| Formula | Symmetry | Case | Method | Remark | Highest Γ-point phonon frequency [cm⁻¹] |
|---|---|---|---|---|---|
| ordered Zr₀.₅Hf₀.₅O₂ | R3̄m | - | PBEsol | without LO-TO splitting | 589 |
| BiSbSeTe₂ | R3m | at 1.5 GPa | PET-MAD-S 1.6+D3(BJ) (machine-learned potential) | without LO-TO splitting | 178 |
| VTiCN | P4/mmm | on the lattice of TiNbCN | WC | without LO-TO splitting | 564 |
| LiAsNF | R3m | - | SevenNet-0+D3(BJ) (machine-learned potential) | doubtful: it relaxed to a cell whose proportions differ from the given one's by over 8%; without LO-TO splitting | 643 |